First-principles data

NiPtMn6N2 (space group #123), biaxially strained by -2.4% in the (001) plane by DFT (LDA) => ε⊥ (normal to the (001) plane) 1.254 %
MoGeSi (space group I4mm), -0.75% biaxial strain in the (001) plane by DFT-PBEsol => ε⊥ (normal to the (001) plane) 0.339 %
Sr3NbTi2O9 (space group P4/mmm), -4.5% biaxial strain in the (001) plane by DFT-PBE => ε⊥ (normal to the (001) plane) 3.093 %
Hf4ZrN5 (space group I4/mmm), +2% biaxial strain in the (001) plane by DFT-r2SCAN => ε⊥ (normal to the (001) plane) -0.914 %
L10 ZnPt, biaxially strained by +1% in the (001) plane by DFT-PBE => ε⊥ (normal to the (001) plane) -1.437 %
Sn2HfBa3O9 (space group #123), biaxially strained by -3% in the (001) plane by DFT-r2SCAN => ε⊥ (normal to the (001) plane) 1.947 %
Ni5Pt6Mn (space group #123), biaxially strained by -1% in the (001) plane by DFT-PBE => ε⊥ (normal to the (001) plane) 1.298 %
NbAlPb2O6 (space group #123), biaxially strained by +0.5% in the (001) plane by DFT (LDA) => ε⊥ (normal to the (001) plane) -0.388 %